Simulation summary

amorphous In-Zn-O with In:Zn = 1:2, Zn atom (bonded to 4 O; 3.80 Å from the defect) at interstitial H (charge -1; as H on metal; nearest metals Zn at 1.6 Å, Zn at 1.9 Å, In at 2.2 Å, Zn at 3.0 Å and In at 3.4 Å)
functional: r2SCAN
remark: such values missed their lab check; a learned potential made the glass; usually not the lowest form at this charge
⁶⁷Zn quadrupolar coupling constant C_Q: -29.7 MHz
quadrupolar asymmetry parameter ηQ: 0.80

GaAl3P4 (P-43m), Na(Al) defect, chemically ordered alloy, growth conditions giving the lowest formation energy, Δμ(Na) = -0.71 eV, Δμ(Al) = -1.18 eV with respect to elemental Na and Al
functional: r2SCAN with HSE06 band edges
remark: not checked against measurements
ΔEf(q = +3) with the Fermi energy at the VBM: 3.40 eV
ΔEf(q = +1) with the Fermi energy at the VBM: 2.98 eV
ΔEf(q = 0) with the Fermi energy at the VBM: 3.45 eV
ΔEf(q = -1) with the Fermi energy at the VBM: 4.06 eV
ΔEf(q = -2) with the Fermi energy at the VBM: 5.30 eV
ΔHf (EF = E_VBM + Eg/2): 2.91 eV

Pd2Si (P-62m), Fe2P-type, (11-20)[0001] shear, other stress components relaxed
functional: r2SCAN
minimum eigenvalue of the acoustic tensor at 14% shear strain: 6.6 GPa

amorphous Ga-Zn oxide (Ga:Zn = 5:1), O atom (bonded to 3 Ga; 3.16 Å from the defect) at an O vacancy (charge +2; the missing O was bonded to 2 Ga and 1 Zn; nearest metals Ga at 1.6 Å, Ga at 2.4 Å, Zn at 2.8 Å, Ga at 3.4 Å and Ga at 3.6 Å)
functional: LAK on r2SCAN geometries
remark: such values missed their lab check; a learned potential made the glass
¹⁷O quadrupole coupling constant (C_Q): 5.29 MHz

a-InGaZnO (In:Ga:Zn = 5:1:6), 12 non-hydroxyl O atoms (those within 4 Å of the defect) at interstitial H (charge +1; as a hydroxyl; nearest metals Zn at 2.4 Å, Ga at 2.5 Å, In at 2.7 Å, In at 2.7 Å and In at 3.0 Å)
functional: r2SCAN
remark: not checked against measurements; a learned potential made the glass; includes a lasting rearrangement of the glass; without the cell's charged background, about 0.2 eV higher per unit of positive charge
average initial-state O 1s BE shift vs. the same atoms in the defect-free cell: 0.03 eV

a shorted capacitor of wurtzite Zn0.67Mg0.33O (0001) between Si-ended NiSi2(111) electrodes, 8 cation planes thick, ordered alloy with zigzag chains of the rarer cation, fluorite-type NiSi2 strained to fit the film, abrupt single-domain model, at the interface that the polarization points toward
functional: r2SCAN+rVV10
remark: not checked against measurements; the film reconstructed here
area-normalised count of contacts from film magnesium to electrode silicon: 4.9 per nm²
length of the shortest contact between magnesium in the film and silicon in the electrode: 2.61 Å
mean interfacial bond length between film Mg and electrode Si: 2.77 Å
area-normalised count of contacts from film zinc to electrode nickel: 2.4 per nm²
length of the shortest contact between zinc in the film and nickel in the electrode: 2.66 Å
mean interfacial bond length between film Zn and electrode Ni: 2.74 Å

nitrogen on the oxygen site near the interface of SiO2 on polar-face GaN, 1.3 Å into amorphous SiO2 from interface 1 (Ga face, (0001), of GaN), site bonded to 1 Ga + 1 Si
functional: TASK
remark: one site in one model; includes a wider rearrangement of the stack; the same calculation in HSE06 missed its lab check
effective correlation energy U_eff at charge state +1: 0.89 eV

gas-phase dissociative ionization e⁻ + NiF(iPr-amd) → Ni(iPr-amd)⁺ + F + 2 e⁻, iPr-amd: N,N'-diisopropylacetamidinato
functional: PBE0-D3(BJ)//ωB97X-D3(BJ)
remark: not checked against measurements
0 K thermochemical limit for the reaction: 11.11 eV

monoclinic HfO2(010) between TiN(001) electrodes, N atom (bonded to 5 Ti at 2.10 to 2.18 Å and 1 Hf at 2.17 Å; 3.0 Å from the defect's centre; in the electrode's outer plane) at an N vacancy (in the electrode's outer plane) in a stack
functional: r2SCAN
remark: one small model of the interface; the stack has a lower, rebuilt form
q_Bader(N) in the ground state: -1.91 e

a-InGaZnO (In:Ga:Zn = 10:1:1), In atom (bonded to 6 O; 2.84 Å from the defect) at interstitial H (charge +1; as a hydroxyl; nearest metals In at 2.4 Å, In at 2.6 Å, In at 2.7 Å, In at 2.8 Å and In at 3.1 Å)
functional: r2SCAN
remark: not checked against measurements; a learned potential made the glass; without the cell's charged background, about 0.2 eV higher per unit of positive charge; with the core hole its sign may differ
In 1s binding energy shift without final-state effects, relative to the In average in the defect-free film: -0.23 eV
In 1s binding energy shift without final-state effects, relative to the same atom in the absence of the defect: 0.01 eV

interstitial hydrogen in amorphous indium–gallium–tin–zinc oxide, In:Ga:Sn:Zn = 2:1:1:2
functional: HISS
remark: a learned potential made the glass; not checked against measurements
site-to-site standard deviation of the charge transition level ε(+1/-1) with the -1 state restricted to the hydride: 0.18 eV

amorphous In-Zn oxide (In:Zn = 5:1), O atom (bonded to 4 In at 2.13 to 2.31 Å), defect-free, quenched sample 5
functional: HSE06 on r2SCAN geometries
remark: such values missed their lab check; a learned potential made the glass
¹⁷O quadrupole coupling constant (C_Q): 3.72 MHz